Simulation summary

Formula & Space group & System & experiment & Functional & Calculated band gap [eV] \\
\hline
InAlN₂ & P3m1 & under biaxial strain of +1.6% in the (0001) plane & Al0.5In0.5N (alloy, wurtzite, P63mc): optical gap = 2.56 eV (film, sputtered on sapphire, degenerate n-type 10^20-10^21 cm-3, Burstein-Moss shifted) & WC & 1.0 \\
cubic VFeSb & - & P = 4 GPa & - & BLYP & 0.4 \\